Relaxed structures from a DFT study of Al(N(CH3)2)3 adsorbed on Al/Sc-terminated Al3Sc(111) precovered with 3.4 N(CH3)2 per nm²

They can include metastable forms and reference structures, such as a clean host or a free molecule. Learned potentials proposed many of the starting structures, and made any amorphous part.

A slab (Al85C20H60N10Sc28), relaxed in rev-vdW-DF2 with the first 56 atoms held:
203
Lattice="15.3199 0 0 -7.66 13.2674 0 0 0 27.5" pbc="T T F"
Sc 0 0 6
Al 7.66 0 6
Al 2.736 0.948 6
Al 10.396 0.948 6
Sc 5.471 1.895 6
Al 13.131 1.895 6
Al 0.547 2.843 6
Al 8.207 2.843 6
Al 3.283 3.791 6
Sc 10.943 3.791 6
Al -1.641 4.738 6
Al 6.019 4.738 6
Sc 1.094 5.686 6
Al 8.754 5.686 6
Al -3.83 6.634 6
Al 3.83 6.634 6
Al -1.094 7.581 6
Sc 6.566 7.581 6
Al 1.641 8.529 6
Al 9.301 8.529 6
Sc -3.283 9.477 6
Al 4.377 9.477 6
Al -0.547 10.424 6
Al 7.113 10.424 6
Al -5.471 11.372 6
Sc 2.189 11.372 6
Al -2.736 12.32 6
Al 4.924 12.32 6
Al 6.019 0.316 8.364
Al 13.678 0.316 8.364
Al 1.094 1.264 8.364
Sc 8.754 1.264 8.364
Al 3.83 2.211 8.364
Al 11.49 2.211 8.364
Sc -1.094 3.159 8.364
Al 6.566 3.159 8.364
Al 1.641 4.107 8.364
Al 9.301 4.107 8.364
Sc 4.377 5.054 8.364
Al 12.037 5.054 8.364
Al -0.547 6.002 8.364
Al 7.113 6.002 8.364
Al 2.189 6.95 8.364
Sc 9.848 6.95 8.364
Al -2.736 7.897 8.364
Al 4.924 7.897 8.364
Sc 0 8.845 8.364
Al 7.66 8.845 8.364
Al -4.924 9.793 8.364
Al 2.736 9.793 8.364
Al -2.189 10.74 8.364
Sc 5.471 10.74 8.364
Al 0.547 11.688 8.364
Al 8.207 11.688 8.364
Sc -4.377 12.636 8.364
Al 3.283 12.636 8.364
Al -0.518 1.554 10.735
Al 7.079 1.57 10.711
Al 4.953 3.448 10.734
Al 12.549 3.465 10.71
Al 10.424 5.341 10.73
Al 2.701 5.36 10.709
Al 0.578 7.24 10.731
Al 8.171 7.256 10.71
Al 6.049 9.135 10.736
Al -1.675 9.153 10.701
Al -3.8 11.035 10.727
Al 3.795 11.047 10.71
Al -6.056 12.944 10.706
Al 1.672 12.927 10.738
Al 4.335 0.573 10.815
Sc 12.078 0.609 10.768
Sc 2.228 2.504 10.765
Al 9.807 2.466 10.817
Al -0.043 4.361 10.815
Sc 7.7 4.398 10.765
Sc -2.149 6.296 10.764
Al 5.429 6.258 10.818
Al -4.422 8.151 10.808
Sc 3.324 8.191 10.765
Al 1.053 10.049 10.817
Sc 8.796 10.087 10.766
Al 6.523 11.943 10.817
Sc -1.053 11.982 10.767
Al 7.649 0.217 12.999
Al 13.121 2.113 12.999
Al 3.27 4.002 12.995
Al 8.742 5.897 12.993
Al 11.45 6.51 13.04
Al -1.101 7.802 12.984
Al 4.369 9.694 12.996
Al -5.478 11.594 12.99
Al 10.361 0.832 13.062
Al 0.513 2.725 13.057
Al 5.982 4.619 13.054
Al 1.607 8.411 13.052
Al 7.082 10.303 13.055
Al -2.77 12.204 13.053
Sc 5.302 1.875 13.217
Sc 10.772 3.772 13.216
Sc 0.926 5.665 13.209
Sc 6.393 7.56 13.223
Sc -3.445 9.461 13.184
Sc 2.019 11.352 13.22
Sc 7.491 13.247 13.215
Al 2.575 0.938 13.495
Al 8.046 2.833 13.498
Al -1.803 4.733 13.487
Al 3.668 6.619 13.476
Al 9.149 8.505 13.475
Al -0.708 10.415 13.491
Al 4.765 12.309 13.498
N -4.911 9.024 14.935
N 3.821 1.433 14.982
N 9.285 3.354 14.981
N -0.55 5.235 14.969
N 4.898 7.117 14.974
N 0.532 10.911 14.981
N 6.013 12.805 14.982
H 8.374 5.286 15.243
H -1.363 7.211 15.238
H 4.017 9.06 15.249
H -5.919 10.901 15.212
H 12.813 1.489 15.264
H 2.961 3.385 15.263
H -0.328 12.863 15.262
H 10.006 1.381 15.421
H 0.103 3.238 15.409
H 5.582 5.126 15.399
H 11.224 7.081 15.362
H 1.215 8.921 15.405
H 6.705 10.817 15.407
H -3.145 12.715 15.406
C 13.221 0.646 15.847
C 3.366 2.541 15.846
C 8.821 4.467 15.833
C -0.991 6.354 15.825
C 4.419 8.217 15.836
C -5.365 10.141 15.789
C 0.077 12.018 15.845
C 4.195 0.362 15.928
C 9.68 2.299 15.936
C -0.196 4.164 15.924
C 5.253 6.039 15.921
C -4.461 7.984 15.879
C 0.9 9.837 15.927
C 6.394 11.736 15.928
H -4.507 10.645 16.268
H 9.659 4.897 16.414
H 12.424 0.31 16.541
H 14.06 1.036 16.454
H 2.565 2.205 16.536
H 4.202 2.93 16.458
H 8.047 4.123 16.55
H -1.812 6.037 16.498
H -0.156 6.721 16.452
H 10.028 7.659 16.542
H 3.608 7.87 16.509
H -3.636 8.363 16.514
H 5.239 8.61 16.464
H -0.725 11.682 16.534
H 0.913 12.407 16.457
H 3.342 0.093 16.585
H 5.029 0.693 16.576
H 8.837 2.028 16.604
H 10.516 2.646 16.573
H -1.053 3.919 16.585
H 0.646 4.484 16.567
H 4.387 5.766 16.559
H 6.074 6.363 16.587
H 0.045 9.573 16.583
H 9.279 9.778 16.587
H 1.734 10.164 16.576
H 5.549 11.472 16.597
H 7.237 12.067 16.565
H 7.43 8.653 17.422
H 11.471 4.731 17.995
H 8.017 7.06 17.963
H -2.531 10.387 18.179
C 7.717 8.059 18.317
H -2.829 6.107 18.485
H -4.249 10.68 18.553
H 8.197 10.702 18.682
C 11.706 5.421 18.834
H 6.801 7.939 18.932
H 9.145 4.567 18.968
C -3.305 10.308 18.974
N 8.79 8.69 19.061
Al 10.407 7.941 19.25
N 10.534 6.154 19.271
H -1.38 8.433 19.317
N -3.445 8.946 19.455
C 8.423 10.014 19.525
H 12.136 4.801 19.648
C 9.486 5.272 19.753
H -3.001 10.997 19.788
H 8.612 5.849 20.091
C -2.214 8.459 20.052
H 9.234 10.463 20.118
H 7.518 9.983 20.165
H -2.344 7.444 20.453
H 9.834 4.659 20.609
H -1.886 9.111 20.886

A slab (Al85C20H60N10Sc28), relaxed in rev-vdW-DF2 with the first 56 atoms held:
203
Lattice="15.3199 0 0 -7.66 13.2674 0 0 0 27.5" pbc="T T F"
Sc 0 0 6
Al 7.66 0 6
Al 2.736 0.948 6
Al 10.396 0.948 6
Sc 5.471 1.895 6
Al 13.131 1.895 6
Al 0.547 2.843 6
Al 8.207 2.843 6
Al 3.283 3.791 6
Sc 10.943 3.791 6
Al -1.641 4.738 6
Al 6.019 4.738 6
Sc 1.094 5.686 6
Al 8.754 5.686 6
Al -3.83 6.634 6
Al 3.83 6.634 6
Al -1.094 7.581 6
Sc 6.566 7.581 6
Al 1.641 8.529 6
Al 9.301 8.529 6
Sc -3.283 9.477 6
Al 4.377 9.477 6
Al -0.547 10.424 6
Al 7.113 10.424 6
Al -5.471 11.372 6
Sc 2.189 11.372 6
Al -2.736 12.32 6
Al 4.924 12.32 6
Al 6.019 0.316 8.364
Al 13.678 0.316 8.364
Al 1.094 1.264 8.364
Sc 8.754 1.264 8.364
Al 3.83 2.211 8.364
Al 11.49 2.211 8.364
Sc -1.094 3.159 8.364
Al 6.566 3.159 8.364
Al 1.641 4.107 8.364
Al 9.301 4.107 8.364
Sc 4.377 5.054 8.364
Al 12.037 5.054 8.364
Al -0.547 6.002 8.364
Al 7.113 6.002 8.364
Al 2.189 6.95 8.364
Sc 9.848 6.95 8.364
Al -2.736 7.897 8.364
Al 4.924 7.897 8.364
Sc 0 8.845 8.364
Al 7.66 8.845 8.364
Al -4.924 9.793 8.364
Al 2.736 9.793 8.364
Al -2.189 10.74 8.364
Sc 5.471 10.74 8.364
Al 0.547 11.688 8.364
Al 8.207 11.688 8.364
Sc -4.377 12.636 8.364
Al 3.283 12.636 8.364
Al -0.518 1.553 10.736
Al 7.079 1.569 10.71
Al 4.952 3.447 10.73
Al 12.55 3.465 10.709
Al 10.428 5.345 10.73
Al 2.7 5.36 10.708
Al 0.577 7.239 10.735
Al 8.168 7.261 10.703
Al 6.047 9.137 10.735
Al -1.676 9.151 10.709
Al -3.8 11.03 10.734
Al 3.796 11.046 10.713
Al -6.054 12.942 10.71
Al 1.67 12.924 10.734
Al 4.335 0.57 10.815
Sc 12.077 0.609 10.767
Sc 2.228 2.503 10.766
Al 9.805 2.466 10.816
Al -0.042 4.361 10.816
Sc 7.701 4.403 10.763
Sc -2.147 6.295 10.766
Al 5.428 6.258 10.813
Al -4.42 8.152 10.816
Sc 3.323 8.19 10.765
Al 1.052 10.047 10.817
Sc 8.794 10.087 10.766
Al 6.524 11.944 10.817
Sc -1.055 11.979 10.764
Al 7.645 0.207 12.995
Al 13.119 2.111 12.998
Al 3.272 4.007 12.993
Al 5.984 4.616 13.041
Al 8.754 5.916 12.981
Al -1.104 7.797 12.996
Al 4.363 9.689 13.001
Al -5.484 11.588 12.994
Al 10.358 0.826 13.053
Al 0.512 2.724 13.056
Al 11.462 6.516 13.056
Al 1.606 8.411 13.057
Al 7.073 10.307 13.057
Al -2.771 12.201 13.054
Sc 5.3 1.874 13.213
Sc 10.773 3.776 13.207
Sc 0.924 5.665 13.216
Sc 6.397 7.557 13.213
Sc -3.45 9.454 13.213
Sc 2.019 11.35 13.217
Sc 7.488 13.247 13.22
Al 2.576 0.936 13.494
Al 8.05 2.821 13.451
Al -1.801 4.726 13.498
Al 3.666 6.625 13.488
Al 9.137 8.53 13.494
Al -0.707 10.413 13.496
Al 4.763 12.306 13.497
N 9.274 3.353 14.941
N 3.822 1.439 14.979
N -0.555 5.229 14.98
N 4.92 7.094 14.974
N -4.925 9.012 14.975
N 0.538 10.916 14.981
N 6.006 12.81 14.984
H 8.329 5.272 15.184
H 12.799 1.491 15.263
H 2.959 3.389 15.259
H -1.416 7.181 15.259
H 4.109 9.063 15.274
H -5.715 10.994 15.257
H -0.331 12.864 15.26
H 10.066 1.41 15.392
H 0.136 3.242 15.409
H 5.517 5.071 15.375
H 11.036 7.007 15.399
H 1.237 8.931 15.408
H 6.706 10.825 15.41
H -3.138 12.722 15.407
C 13.207 0.649 15.848
C 3.366 2.547 15.842
C 8.756 4.449 15.784
C -1.003 6.341 15.843
C 4.501 8.208 15.849
C -5.346 10.133 15.839
C 0.083 12.025 15.844
C 4.203 0.372 15.927
C 9.659 2.298 15.9
C -0.176 4.161 15.928
C 5.271 6.004 15.907
C 10.737 7.929 15.921
C 0.919 9.848 15.928
C 6.386 11.741 15.931
H 9.564 4.878 16.405
H -0.161 6.736 16.442
H 0.922 12.422 16.447
H 12.407 0.311 16.538
H 14.041 1.042 16.458
H 8.79 1.965 16.504
H 2.567 2.21 16.534
H 4.202 2.938 16.453
H 7.949 4.091 16.454
H -1.796 6.008 16.542
H 6.149 6.281 16.52
H 3.7 7.886 16.547
H 5.352 8.576 16.453
H 9.157 9.826 16.522
H -4.5 10.489 16.458
H -0.71 11.688 16.541
H 3.355 0.104 16.59
H 5.04 0.706 16.569
H 10.432 2.674 16.597
H -1.024 3.898 16.595
H 0.665 4.492 16.567
H 4.43 5.783 16.597
H 9.878 7.679 16.577
H -3.74 8.238 16.57
H 0.071 9.58 16.592
H 1.757 10.182 16.57
H 5.536 11.471 16.592
H 7.222 12.074 16.575
H 11.792 4.302 17.706
H 7.874 8.604 17.919
H 6.239 2.999 18.101
H 11.271 5.965 18.078
H 6.759 7.302 18.399
H 7.928 2.639 18.539
C 11.464 4.979 18.526
C 7.584 7.934 18.756
C 6.989 3.064 18.919
H 10.192 8.624 18.927
H 10.787 2.408 19.02
H 5.147 5.041 19.134
N 10.286 4.472 19.202
H 12.327 5.083 19.217
Al 8.717 5.336 19.245
N 8.701 7.127 19.209
N 7.177 4.43 19.369
H 7.189 8.583 19.565
H 6.627 2.41 19.739
C 9.792 7.947 19.709
C 10.517 3.165 19.788
C 5.948 4.991 19.902
H 10.621 7.321 20.07
H 9.622 2.804 20.315
H 6.111 6.008 20.286
H 11.35 3.19 20.519
H 9.463 8.587 20.553
H 5.556 4.377 20.737

A slab (Al85C20H60N10Sc28), relaxed in rev-vdW-DF2 with the first 56 atoms held:
203
Lattice="15.3199 0 0 -7.66 13.2674 0 0 0 27.5" pbc="T T F"
Sc 0 0 6
Al 7.66 0 6
Al 2.736 0.948 6
Al 10.396 0.948 6
Sc 5.471 1.895 6
Al 13.131 1.895 6
Al 0.547 2.843 6
Al 8.207 2.843 6
Al 3.283 3.791 6
Sc 10.943 3.791 6
Al -1.641 4.738 6
Al 6.019 4.738 6
Sc 1.094 5.686 6
Al 8.754 5.686 6
Al -3.83 6.634 6
Al 3.83 6.634 6
Al -1.094 7.581 6
Sc 6.566 7.581 6
Al 1.641 8.529 6
Al 9.301 8.529 6
Sc -3.283 9.477 6
Al 4.377 9.477 6
Al -0.547 10.424 6
Al 7.113 10.424 6
Al -5.471 11.372 6
Sc 2.189 11.372 6
Al -2.736 12.32 6
Al 4.924 12.32 6
Al 6.019 0.316 8.364
Al 13.678 0.316 8.364
Al 1.094 1.264 8.364
Sc 8.754 1.264 8.364
Al 3.83 2.211 8.364
Al 11.49 2.211 8.364
Sc -1.094 3.159 8.364
Al 6.566 3.159 8.364
Al 1.641 4.107 8.364
Al 9.301 4.107 8.364
Sc 4.377 5.054 8.364
Al 12.037 5.054 8.364
Al -0.547 6.002 8.364
Al 7.113 6.002 8.364
Al 2.189 6.95 8.364
Sc 9.848 6.95 8.364
Al -2.736 7.897 8.364
Al 4.924 7.897 8.364
Sc 0 8.845 8.364
Al 7.66 8.845 8.364
Al -4.924 9.793 8.364
Al 2.736 9.793 8.364
Al -2.189 10.74 8.364
Sc 5.471 10.74 8.364
Al 0.547 11.688 8.364
Al 8.207 11.688 8.364
Sc -4.377 12.636 8.364
Al 3.283 12.636 8.364
Sc -1.086 12.004 10.613
Al 7.101 1.56 10.729
Al 9.858 2.554 10.729
Sc 7.671 4.426 10.718
Sc -2.163 6.379 10.722
Al -4.384 8.228 10.739
Al 6.063 9.174 10.715
Al 1.14 10.122 10.75
Al 3.844 11.113 10.742
Al 1.637 12.964 10.732
Al 4.369 0.609 10.812
Sc 12.047 0.681 10.769
Al -0.552 1.589 10.781
Sc 2.173 2.526 10.751
Al 4.92 3.46 10.775
Al -0.01 4.441 10.793
Al 2.729 5.366 10.782
Al 10.386 5.354 10.783
Al 5.454 6.292 10.806
Al 0.602 7.269 10.772
Al 8.213 7.279 10.771
Sc 3.334 8.219 10.814
Al -1.581 9.161 10.786
Sc 8.786 10.13 10.8
Al -3.806 11.058 10.785
Al -6.012 12.949 10.78
Al 12.59 3.494 10.874
Al 6.579 12.001 10.866
Al 8.165 2.707 12.932
Al 11.358 6.607 12.924
Al -0.482 10.471 12.929
Al 7.633 0.012 13.023
Al 10.224 0.959 12.961
Al 5.991 4.722 13.015
Al -1.645 4.783 13.024
Al 4.523 9.694 12.955
Al 2.733 0.848 13.103
Al 0.42 2.832 13.125
Al 3.304 3.871 13.092
Al 9.263 8.43 13.124
Al 1.583 8.552 13.094
Al -2.693 12.239 13.101
Al 4.99 12.371 13.135
Sc 6.47 7.59 13.202
Sc -3.216 9.364 13.21
Al -0.99 7.671 13.284
Sc 0.026 0.006 13.356
Sc 5.42 1.873 13.412
Al 8.636 5.704 13.373
Al 3.821 6.598 13.354
Al 7.158 10.427 13.361
Sc 2.223 11.41 13.381
Al 13.123 1.964 13.486
Sc 10.84 3.8 13.475
Sc 1.081 5.702 13.45
Al -5.323 11.362 13.502
N 4.902 7.165 14.905
N -1.957 8.318 14.907
N 12.039 2.61 15.043
N 9.397 4.881 15.031
H 3.688 8.919 15.105
H -2.789 6.379 15.206
H 11 0.74 15.271
H 8.192 3.118 15.29
H -1.138 10.26 15.297
H 5.521 5.185 15.418
H 10.38 6.729 15.429
N 2.295 11.508 15.448
N 5.298 2.015 15.472
H -2.006 4.262 15.486
N 1.096 5.847 15.516
N -5.235 11.103 15.556
H 0.236 11.988 15.588
H 7.027 0.817 15.699
H 3.619 3.276 15.742
H 0.478 3.836 15.655
C 4.467 8.361 15.656
H 9.627 9.02 15.716
Al 8.152 11.372 15.725
H 1.94 1.043 15.831
C 11.228 1.661 15.835
C 8.516 4.017 15.84
C -2.324 7.192 15.784
C -1.285 9.291 15.796
H -3.949 9.405 15.766
H 4.332 11.09 15.833
H -4.285 13.008 15.76
N -7.555 13.227 15.764
C 5.268 6.139 15.902
H 1.674 7.846 15.882
H 5.297 9.054 15.859
C 12.659 3.542 16.001
C 9.812 5.953 15.957
H 5.724 12.667 16
H 13.712 1.146 16.074
H -0.3 8.934 16.142
C -4.954 9.749 16.078
H 10.271 2.106 16.154
H 7.605 4.55 16.17
H -3.267 11.624 16.173
C 1.118 11.848 16.23
C -4.297 12.02 16.237
C 6.248 1.3 16.307
H 0.507 1.955 16.317
C 4.354 2.703 16.329
C 0.8 4.664 16.303
H -1.435 6.776 16.293
H 7.386 8.575 16.349
C 14.093 0.156 16.359
C 0.989 0.966 16.369
H 8.93 6.438 16.423
C 1.46 6.913 16.424
C 3.398 11.312 16.367
H 6.142 6.457 16.501
H 11.891 4.109 16.556
H 4.432 5.948 16.602
H -3.042 7.515 16.562
H 4.017 8.08 16.625
H 9.045 3.677 16.75
H -1.91 9.477 16.691
H 11.763 1.352 16.753
H 13.277 3.008 16.751
H 10.439 5.554 16.776
H 1.27 12.789 16.804
H 5.753 0.508 16.913
H 1.685 4.319 16.882
H 3.793 1.992 16.974
H 6.751 1.982 17.028
H 4.867 3.408 17.02
H -0.012 4.853 17.041
H 2.357 6.645 17.023
H 0.879 11.055 16.973
H 3.568 12.213 16.996
H 3.197 10.477 17.074
H 0.653 7.115 17.162
H -4.987 9.746 17.184
N 7.595 10.48 17.223
C 7.417 9.052 17.344
H -4.559 12.13 17.306
H 1.199 0.757 17.439
H 14.119 0.105 17.466
H 8.246 8.572 17.915
H 6.478 8.791 17.876
C 7.667 11.098 18.533
H 7.907 12.169 18.462
H 6.712 11.007 19.093
H 8.453 10.629 19.167

A slab (Al85C20H60N10Sc28), relaxed in rev-vdW-DF2 with the first 56 atoms held:
203
Lattice="15.3199 0 0 -7.66 13.2674 0 0 0 27.5" pbc="T T F"
Sc 0 0 6
Al 7.66 0 6
Al 2.736 0.948 6
Al 10.396 0.948 6
Sc 5.471 1.895 6
Al 13.131 1.895 6
Al 0.547 2.843 6
Al 8.207 2.843 6
Al 3.283 3.791 6
Sc 10.943 3.791 6
Al -1.641 4.738 6
Al 6.019 4.738 6
Sc 1.094 5.686 6
Al 8.754 5.686 6
Al -3.83 6.634 6
Al 3.83 6.634 6
Al -1.094 7.581 6
Sc 6.566 7.581 6
Al 1.641 8.529 6
Al 9.301 8.529 6
Sc -3.283 9.477 6
Al 4.377 9.477 6
Al -0.547 10.424 6
Al 7.113 10.424 6
Al -5.471 11.372 6
Sc 2.189 11.372 6
Al -2.736 12.32 6
Al 4.924 12.32 6
Al 6.019 0.316 8.364
Al 13.678 0.316 8.364
Al 1.094 1.264 8.364
Sc 8.754 1.264 8.364
Al 3.83 2.211 8.364
Al 11.49 2.211 8.364
Sc -1.094 3.159 8.364
Al 6.566 3.159 8.364
Al 1.641 4.107 8.364
Al 9.301 4.107 8.364
Sc 4.377 5.054 8.364
Al 12.037 5.054 8.364
Al -0.547 6.002 8.364
Al 7.113 6.002 8.364
Al 2.189 6.95 8.364
Sc 9.848 6.95 8.364
Al -2.736 7.897 8.364
Al 4.924 7.897 8.364
Sc 0 8.845 8.364
Al 7.66 8.845 8.364
Al -4.924 9.793 8.364
Al 2.736 9.793 8.364
Al -2.189 10.74 8.364
Sc 5.471 10.74 8.364
Al 0.547 11.688 8.364
Al 8.207 11.688 8.364
Sc -4.377 12.636 8.364
Al 3.283 12.636 8.364
Sc 2.22 2.46 10.679
Al 9.846 2.535 10.7
Al 4.948 3.422 10.736
Al 5.476 6.302 10.693
Al 0.568 7.201 10.742
Sc 3.288 8.149 10.686
Al -4.381 8.175 10.713
Al -1.629 9.134 10.672
Al -3.829 11.057 10.701
Sc -1.071 11.96 10.683
Al 1.654 12.917 10.746
Sc 12.041 0.611 10.839
Al -0.524 1.528 10.83
Al 7.119 1.601 10.799
Al 12.634 3.437 10.751
Sc 7.679 4.433 10.806
Al 2.735 5.345 10.812
Al 10.408 5.389 10.754
Sc -2.165 6.275 10.759
Al 8.252 7.255 10.774
Al 5.994 9.168 10.754
Al 1.101 10.111 10.786
Sc 8.756 10.087 10.836
Al 6.561 11.978 10.805
Al -6.031 12.92 10.782
Al 4.39 0.603 10.868
Al 0.011 4.378 10.884
Al 3.825 11.041 10.884
Al 7.672 0.079 12.911
Al 3.306 3.807 12.912
Al 1.564 8.576 12.901
Al 10.225 1.095 13.015
Sc 10.943 3.819 13.041
Al 5.875 4.844 12.983
Sc 6.55 7.578 13.049
Al -1.089 7.743 12.956
Sc -3.317 9.461 12.98
Al -2.712 12.207 12.993
Al 0.59 2.775 13.056
Al 11.454 6.614 13.097
Al 4.342 9.394 13.052
Al -5.36 11.466 13.089
Al 13.164 1.994 13.21
Al 6.935 10.384 13.162
Al 8.772 5.746 13.26
Al -0.657 10.39 13.317
Al 2.772 0.923 13.394
Al 8.236 2.947 13.402
Al -1.695 4.735 13.431
Al 3.853 6.592 13.371
Sc 5.509 1.887 13.486
Sc 1.062 5.732 13.498
Al 9.267 8.608 13.49
Sc 2.071 11.388 13.482
Al 4.852 12.245 13.45
Sc 7.639 13.225 13.484
N 3.961 1.117 15.019
N 7.125 2.658 15.034
N -0.61 5.258 15.037
N 2.667 6.464 14.989
N 0.276 10.807 15.015
N 3.668 12.076 15.048
H -0.672 12.699 15.239
H 10.928 0.905 15.279
H 4.153 3.204 15.326
H 2.382 4.382 15.334
H 6.188 4.578 15.307
H -1.249 7.291 15.259
H -3.473 8.169 15.275
H 2.769 8.555 15.311
H 0.65 8.739 15.33
H -3.822 9.962 15.331
H 8.312 0.939 15.433
H -0.061 3.249 15.448
H 6.585 8.152 15.377
H -3.581 12.277 15.35
H 10.299 4.12 15.509
N 9.79 8.687 15.491
H 4.311 10.087 15.502
N 7.569 13.132 15.562
C -4.102 8.954 15.73
H 1.086 1.596 15.816
C 6.808 3.842 15.849
Al 9.158 6.829 15.783
C -0.368 11.833 15.843
C 3.891 2.293 15.89
C 2.743 5.287 15.855
C -1.128 6.37 15.853
C 2.802 7.62 15.883
C 0.313 9.623 15.883
H -5.99 10.724 15.906
H 6.459 11.362 15.863
C -3.656 13.217 15.917
C 3.394 13.258 15.884
C 7.823 1.758 15.971
C -0.455 4.129 15.97
C 3.822 10.947 15.986
H 5.641 6.772 16.055
H 7.957 9.605 16.059
H 7.724 4.369 16.172
H 3.777 5.084 16.201
C 9.031 9.71 16.238
H 2.887 2.453 16.329
H -2.116 6.132 16.29
C 6.41 7.54 16.293
H -0.698 9.4 16.285
H -1.281 11.431 16.326
C 0.502 0.88 16.409
H -1.422 3.838 16.427
H 11.851 4.28 16.404
H 3.757 7.588 16.438
H 2.841 10.62 16.377
C 6.906 12.187 16.433
H 8.607 2.306 16.531
C 10.76 4.476 16.456
H 2.472 13.117 16.479
H -4.56 13.159 16.55
H 4.882 0.017 16.585
H 11.884 0.185 16.59
H 1.988 7.632 16.63
H 0.306 12.182 16.648
H 7.12 1.331 16.713
H 4.606 2.192 16.724
N 10.444 5.865 16.675
H -0.429 6.6 16.681
H 6.255 3.548 16.759
H 0.236 4.386 16.794
H 2.114 5.433 16.751
N 7.631 6.974 16.787
H -3.86 8.984 16.808
H 0.981 9.78 16.751
H 4.437 11.231 16.859
H -0.271 1.444 16.977
H 5.943 8.252 17.013
H 6.108 12.68 17.028
H 1.177 0.43 17.169
H 7.61 11.755 17.177
H 10.357 3.813 17.257
H 9.214 9.624 17.325
H 6.571 5.617 18.043
C 10.911 6.316 17.973
H -3.301 6.306 18.055
C 7.425 6.329 18.066
H 10.573 7.344 18.181
H 8.317 5.765 18.368
H 10.533 5.678 18.803
H 7.198 7.064 18.868
